1. Si(100)-2×1 fully covered by H-Si-Si-H dimers, recoil ejection of SiH from the surface, 50° off-normal (outward) kick at a random open azimuth on the entire SiH unit, its Si 1.39 Å under the highest atom and 3-fold Si-Si bonded to the surface, 1.18 nm² surface cell at 0 K: r2SCAN ⟨d(Si-Si)⟩ to the surface before the kick 2.38 Å, intragroup Si-H bond length before the kick 1.49 Å, Σq_Bader of the group before the kick -0.01 e